First-principles data

Within r2SCAN+rVV10, NdCl3·6H2O in P2/c is found to have an elastic constant C46 of 0.7 GPa.
α-YbH₂ was studied in r²SCAN, where its elastic constant C11 equals 111 GPa, its elastic constant C12 equals 26.5 GPa, its elastic constant C13 equals 29.0 GPa, its elastic constant C22 equals 119 GPa, its elastic constant C23 equals 35.7 GPa and its elastic constant C33 equals 127 GPa.